DFT results

(OH + H)/Si(100)-(2×1) with one pair on every dimer and all pairs oriented alike along the row, band of the twist of CH2 bonded to C and N (the higher in wavenumber of 2 such; 2 modes per cell) at the reacting site after the step O-H* + Hf(NEtMe)4 → O-Hf(NEtMe)3* + HNEtMe, 1.2 nm² cell | GGA-PBEsol (remark: not checked against measurements; the product may have lower forms; rough, from few k-points) | infrared intensity (per cell, summed over both in-plane directions) 25 km/mol
(0001) surface of β-Si3N4 bearing 6.0 NH2 and 6.0 NH per square nanometer, band of the antisymmetric C-H stretch of CH3 bonded to Si (2 modes per cell) at the reacting site after the step N-H* + SiMe2(NMe2)2 → N-SiMe(NMe2)2* + CH4, 1.5 nm² cell | r²SCAN+rVV10 (remark: not checked against measurements; the product may have lower forms) | infrared intensity (per cell, field normal to the surface) 7.5 km/mol
OH-terminated α-Al2O3(0001) with 15.3 bridging OH nm⁻², band of the Si-N stretch of N bonded to two C and Si (one mode per cell) at the reacting site after the step O-H* + SiMe2(NMe2)2 → O-SiMe2(NMe2)* + HNMe2, 1.4 nm² cell | GGA-PBEsol (remark: not checked against measurements; the product may have lower forms) | infrared intensity (per cell, field normal to the surface) 3.2 km/mol
α-cristobalite SiO2(101) with 4.9 single silanols per nm², band of the Mo-O stretch of OH bonded to Mo (one mode per cell) at the reacting site after the step O-MoCl4* + H2O + H2O → O-MoCl3(OH)* + HCl + H2O (earlier: MoCl5 binds at O-H and loses Cl as HCl), 1.6 nm² cell | r²SCAN+rVV10 (remark: not checked against measurements; the product may have lower forms) | infrared intensity (per cell, field normal to the surface) 13 km/mol
hydroxyl-terminated monoclinic HfO2(-111) with 2.3 terminal and 2.3 bridged OH per nm², band of the bend of CH bonded to two C (the 4th highest in wavenumber of 9 such; 2 modes per cell) at the reacting site after the step OH* + aniline → NHPh* + H2O, 1.3 nm² cell | r²SCAN+rVV10 (remark: not checked against measurements; the product may have lower forms) | infrared intensity (per cell, field normal to the surface) 2.1 km/mol
Ge(111), with one H on each top Ge atom, band of the bend of GeH bonded to three Ge (18 modes per cell), 1.2 nm² cell | rev-vdW-DF2 (remark: not checked against measurements) | infrared intensity (per cell, field normal to the surface) 0.0 km/mol
bare Ru(0001), band of the Al-Cl stretch of Cl bonded to Al (one mode per cell) at the reacting site after the step AlCl3 → AlCl2* + Cl*, 1.0 nm² cell | r²SCAN+rVV10 (remark: not checked against measurements; the product may have lower forms) | infrared intensity (per cell, field normal to the surface) 56 km/mol
AlN(0001), with NH2 on three in four of the top Al atoms and NH3 on the rest, band of the wag of NH2 bonded to Al (mixed with the rock of NH2 bonded to Al; the 2nd highest in wavenumber of 3 such; 2 modes per cell), 1.0 nm² cell | r²SCAN+rVV10 (remark: not checked against measurements; the slab has an unscreened polarization field) | infrared intensity (per cell, field normal to the surface) 0.1 km/mol